non-crystalline In–Ga–Zn oxide with [In]:[Ga]:[Zn] = 4:1:1, In atom (neighbours O at 2.11, 2.15, 2.25, 2.30 and 2.55 Å; H at 1.80 Å; nearest metal In at 3.15 Å; 1.8 Å from the defect) at an O vacancy holding one H (charge -1; as H on metal; the missing O was bonded to 4 In; nearest metals In at 1.9 Å, In at 1.9 Å, In at 2.2 Å, In at 2.7 Å and In at 3.9 Å) by LAK on r2SCAN geometries (remark: such values missed their lab check, which had only other elements; a learned potential made the glass; it may ionize in a larger cell; metals trap two of the electrons, and in HSE06 such forms are almost never as stable as charge +1) → quadrupole coupling C_Q of ¹¹⁵In -297 MHz, field-gradient asymmetry η 0.82
amorphous oxide of In and Zn in the atomic ratio 2:1, In atom (neighbours O at 2.01, 2.15, 2.35, 2.36 and 2.50 Å; H at 1.76 Å; nearest metal Zn at 3.07 Å; 1.76 Å from the defect) at an O vacancy holding one H (charge -1; as H on metal; the missing O was bonded to 3 In and 1 Zn; nearest metals In at 1.9 Å, In at 2.1 Å, In at 2.6 Å, Zn at 2.7 Å and In at 2.9 Å) by HSE06 on r2SCAN geometries (remark: such values missed their lab check, which had only other elements; a learned potential made the glass; it may ionize in a larger cell; metals trap two of the electrons, and in HSE06 such forms are almost never as stable as charge +1) → quadrupole coupling C_Q of ¹¹⁵In -451 MHz, field-gradient asymmetry η 0.55
non-crystalline In–Ga–Zn oxide with [In]:[Ga]:[Zn] = 3:1:1, In atom (bonded to 5 O; to 6 O without the defect; 2.87 Å from the defect) at interstitial H (charge -1; as a hydroxyl; nearest metals Zn at 2.4 Å, Zn at 2.7 Å, In at 2.7 Å, In at 2.9 Å and In at 2.9 Å) by LAK on r2SCAN geometries (remark: such values missed their lab check, which had only other elements; a learned potential made the glass; metals trap two of the electrons, and in HSE06 such forms are almost never as stable as charge +1; includes a lasting rearrangement of the glass) → quadrupole coupling C_Q of ¹¹⁵In 276 MHz
amorphous oxide of In and Ga in the atomic ratio 2:1, In atom (bonded to 4 O and 1 H; to 5 O without the defect; 1.90 Å from the defect) at an O vacancy holding one H (charge -1; as H on metal; the missing O was bonded to 2 In and 1 Ga; nearest metals Ga at 1.8 Å, In at 2.0 Å, In at 2.4 Å, In at 3.4 Å and In at 3.5 Å) by LAK on r2SCAN geometries (remark: such values missed their lab check, which had only other elements; a learned potential made the glass; it may ionize in a larger cell; metals trap two of the electrons, and in HSE06 such forms are almost never as stable as charge +1; includes a lasting rearrangement of the glass) → quadrupole coupling C_Q of ¹¹⁵In 277 MHz
non-crystalline In–Ga–Zn oxide with [In]:[Ga]:[Zn] = 3:2:1, In atom (bonded to 5 O at 2.06 to 2.15 Å), non-defective cell, melt-quench realization 6 by DFT-r2SCAN (remark: such values missed their lab check, which had only other elements; a learned potential made the glass) → quadrupole coupling C_Q of ¹¹⁵In 196 MHz, field-gradient asymmetry η 0.77
non-crystalline In–Ga–Zn oxide with [In]:[Ga]:[Zn] = 4:2:3, In atom (bonded to 5 O; 3.83 Å from the defect) at interstitial H (charge -1; as a hydroxyl; nearest metals Zn at 2.4 Å, In at 2.7 Å, In at 2.8 Å, In at 2.8 Å and Ga at 3.4 Å) by DFT-r2SCAN (remark: such values missed their lab check, which had only other elements; a learned potential made the glass; it may ionize in a larger cell; metals trap two of the electrons, and in HSE06 such forms are almost never as stable as charge +1; includes a lasting rearrangement of the glass) → quadrupole coupling C_Q of ¹¹⁵In 170 MHz, field-gradient asymmetry η 0.87
amorphous In-Ga oxide (In:Ga = 1:1), In atom (bonded to 6 O at 2.05 to 2.44 Å), defect-free, quenched sample 6 by HSE06 on r2SCAN geometries (remark: such values missed their lab check, which had only other elements; a learned potential made the glass) → quadrupole coupling C_Q of ¹¹⁵In 352 MHz
amorphous In-Ga oxide (In:Ga = 3:1), In atom (bonded to 5 O; 3.67 Å from the defect) at an O vacancy holding two H (charge +2; as one H on metal and a hydroxyl; the missing O was bonded to 4 In; nearest metals In at 2.2 Å, In at 2.2 Å, In at 2.2 Å, In at 2.7 Å and In at 3.8 Å) by DFT-r2SCAN (remark: such values missed their lab check, which had only other elements; a learned potential made the glass) → quadrupole coupling C_Q of ¹¹⁵In 231 MHz, field-gradient asymmetry η 0.62
amorphous oxide of In and Zn in the atomic ratio 5:1, In atom (bonded to 5 O at 2.11 to 2.28 Å), non-defective cell, melt-quench realization 3 by HSE06 on r2SCAN geometries (remark: such values missed their lab check, which had only other elements; a learned potential made the glass) → quadrupole coupling C_Q of ¹¹⁵In 323 MHz
non-crystalline In–Ga–Zn oxide with [In]:[Ga]:[Zn] = 1:1:2, In atom (bonded to 6 O at 2.10 to 2.32 Å), non-defective cell, melt-quench realization 8 by HSE06 on r2SCAN geometries (remark: such values missed their lab check, which had only other elements; a learned potential made the glass) → quadrupole coupling C_Q of ¹¹⁵In -134 MHz
non-crystalline In–Ga–Zn oxide with [In]:[Ga]:[Zn] = 10:1:1, In atom (with a share of the trapped electrons; neighbours O at 2.09, 2.13, 2.20 and 2.20 Å; nearest metal In at 2.88 Å; 2.76 Å from the defect) at interstitial H (charge -1; as a hydroxyl; nearest metals In at 2.7 Å, In at 2.8 Å, In at 2.8 Å, In at 3.0 Å and In at 3.0 Å) by HSE06 on r2SCAN geometries (remark: such values missed their lab check, which had only other elements; a learned potential made the glass; metals trap two of the electrons, and in HSE06 such forms are almost never as stable as charge +1; includes a lasting rearrangement of the glass) → quadrupole coupling C_Q of ¹¹⁵In 230 MHz, field-gradient asymmetry η 0.77
non-crystalline In2O3, In atom (bonded to 5 O; 3.89 Å from the defect) at an O vacancy (charge +2; the missing O was bonded to 4 In; nearest metals In at 2.5 Å, In at 2.5 Å, In at 2.5 Å, In at 2.7 Å and In at 3.5 Å) by HSE06 on r2SCAN geometries (remark: such values missed their lab check, which had only other elements; a learned potential made the glass) → quadrupole coupling C_Q of ¹¹⁵In -229 MHz
non-crystalline In–Ga–Zn oxide with [In]:[Ga]:[Zn] = 3:1:2, In atom (with a share of the trapped electrons; neighbours O at 2.16, 2.21, 2.25 and 2.43 Å; nearest metal Ga at 2.73 Å; 2.66 Å from the defect) at interstitial H (charge -1; as a hydroxyl; nearest metals Ga at 2.6 Å, In at 2.7 Å, In at 2.7 Å, Zn at 2.8 Å and Zn at 2.8 Å) by LAK on r2SCAN geometries (remark: such values missed their lab check, which had only other elements; a learned potential made the glass; metals trap two of the electrons, and in HSE06 such forms are almost never as stable as charge +1; includes a lasting rearrangement of the glass) → quadrupole coupling C_Q of ¹¹⁵In -232 MHz, field-gradient asymmetry η 0.55
amorphous In-Ga-Zn oxide (In:Ga:Zn = 2:1:3), In atom (bonded to 5 O at 2.05 to 2.27 Å), defect-free, quenched sample 3 by DFT-r2SCAN (remark: such values missed their lab check, which had only other elements; a learned potential made the glass) → quadrupole coupling C_Q of ¹¹⁵In -139 MHz, field-gradient asymmetry η 0.48
amorphous In-Ga-Zn oxide (In:Ga:Zn = 5:1:3), In atom (bonded to 6 O; 3.77 Å from the defect) at an O vacancy (charge +2; the missing O was bonded to 2 In and 1 Ga; nearest metals In at 1.4 Å, In at 2.5 Å, Zn at 2.9 Å, Ga at 3.0 Å and Zn at 3.3 Å) by DFT-r2SCAN (remark: such values missed their lab check, which had only other elements; a learned potential made the glass; includes a lasting rearrangement of the glass) → quadrupole coupling C_Q of ¹¹⁵In -335 MHz, field-gradient asymmetry η 0.64
non-crystalline InGaZnO4, In atom (with a share of the trapped electrons; neighbours O at 2.16, 2.17, 2.24, 2.26 and 2.57 Å; nearest metal In at 2.80 Å; 1.91 Å from the defect) at an O vacancy with one H 2.3 Å away (charge -1; as H on metal; the missing O was bonded to 3 In and 1 Ga; the metals nearest to the vacant site are In at 1.9 Å, In at 1.9 Å, Ga at 2.1 Å, In at 2.6 Å and Ga at 3.6 Å) by HSE06 on r2SCAN geometries (remark: such values missed their lab check, which had only other elements; a learned potential made the glass; it may ionize in a larger cell; metals trap two of the electrons, and in HSE06 such forms are almost never as stable as charge +1) → quadrupole coupling C_Q of ¹¹⁵In -234 MHz, field-gradient asymmetry η 0.33